EtCpH* → EtCp* + H* on the Ir(100) surface, EtCpH: 1-ethylcyclopentadiene by harmonic transition-state theory on RPBE//rev-vdW-DF2 => log10(k_f/s⁻¹) at 200 °C 10.4, log10(k_f/s⁻¹) at 300 °C 11.0, log10(k_f/s⁻¹) at 400 °C 11.4, log10 of the reverse reaction rate per site in s⁻¹ at unit coverages and 300 °C 2.6, log10 of the reactive uptake coefficient per gas-surface collision at T = 300 °C 0.0
elementary step cyclo[C(O)CHCH₂CHCHCHCHCH]* → cyclo[CCHCH₂CHCHCHCHCH]* + O* on the Rh(100) surface by harmonic transition-state theory on optB88-vdW//rev-vdW-DF2 (remark: the same calculation in rev-vdW-DF2 missed its lab check on barriers) => log10(k_f/s⁻¹) at 200 °C -0.6, log10(k_f/s⁻¹) at 300 °C 1.8, log10(k_f/s⁻¹) at 400 °C 3.6, log10 of the reverse reaction rate per site in s⁻¹ at unit coverages and 300 °C 4.8
the reaction MoO2(acac)2* → MoO2(CH3C(O)CHC(CH2)O)(acac)* + H* on Mo(321) precovered with 1.2 acac per nm², 1.67 nm² cell, acac: acetylacetonate by harmonic transition-state theory on optB88-vdW//rev-vdW-DF2 (remark: the same calculation in rev-vdW-DF2 missed its lab check on clean surfaces' barriers; may be too fast, as any rise to the separated fragments isn't counted) => log10(k_f/s⁻¹) at 200 °C 8.0, log10(k_f/s⁻¹) at 300 °C 8.8, log10(k_f/s⁻¹) at 400 °C 9.5, decadic logarithm of the reactive sticking coefficient at 300 °C in the absence of blocking by the layer 0.0
elementary step CH₃CH(CH₃)OH* → CH₃CH(CH₃)O* + H* on F-covered Ru(0001) with 11.8 preadsorbed F atoms per nm², surface cell area 1.02 nm² by harmonic transition-state theory on RPBE//rev-vdW-DF2 (remark: may be too fast, as any rise to the separated fragments isn't counted) => log10(k_f/s⁻¹) at 200 °C -8.2, log10(k_f/s⁻¹) at 300 °C -4.4, log10(k_f/s⁻¹) at 400 °C -1.7, decadic logarithm of the reactive sticking coefficient at 300 °C in the absence of blocking by the layer -19.1
the reaction Al(CH3)3* → Al(CH3)2* + CH3* on Al-terminated RuAl(100) precovered with 14.9 F per nm², 1.07 nm² cell by harmonic transition-state theory on r²SCAN+rVV10//rev-vdW-DF2 (remark: the same calculation in rev-vdW-DF2 missed its lab check on clean surfaces' barriers; the surface itself rearranges) => log10(k_f/s⁻¹) at 200 °C 5.6, log10(k_f/s⁻¹) at 300 °C 6.6, log10(k_f/s⁻¹) at 400 °C 7.3, log10 of the reverse reaction rate per site in s⁻¹ at unit coverages and 300 °C 2.2